Q: What does r2SCAN give for Magnéli phase V<sub>9</sub>O<sub>17</sub>?
A: The spin polarisation near the Fermi level is 99.74 %.

Task: estimate the PBEsol result for HfCoPdIn (space group F-43m, cubic) (remark: doubtful).
Answer: spin polarisation near the Fermi level -12.80 % and largest spin moment on one atom 0.625 μB

Task: estimate the SCAN+rVV10 result for NiAgF<sub>4</sub> (space group C2/m, monoclinic) (lattice parameters set to PdAgF<sub>4</sub> values).
Answer: spin polarisation near the Fermi level 84.77 % and largest spin moment on one atom 1.663 μB

Task: estimate the LDA result for FePdS<sub>2</sub> (space group P-6m2, hexagonal) (at 16 GPa) (remark: doubtful).
Answer: spin polarisation near the Fermi level -3.39 % and largest spin moment on one atom 0.087 μB

Task: estimate the SOGGA result for Mn5Fe2Co3 (space group P4/mmm) (+2% biaxial strain in the (100) plane).
Answer: spin polarisation near the Fermi level 77.81 % and largest spin moment on one atom 2.693 μB

Task: estimate the LDA result for Pt4NiHg (space group P4/mmm) (remark: doubtful).
Answer: spin polarisation near the Fermi level -9.38 %

Q: What does PBEsol give for Sr2HfMoO6 (space group Fm-3m) (on the lattice of Ba2HfMoO6)?
A: The spin polarisation near the Fermi level is 45.57 % and the largest spin moment on one atom is 0.933 μB.

Q: What does WC give for Co<sub>5</sub>Pd<sub>2</sub>Ni (space group R3m, rhombohedral)?
A: The spin polarisation near the Fermi level is -68.22 % and the largest spin moment on one atom is 1.803 μB.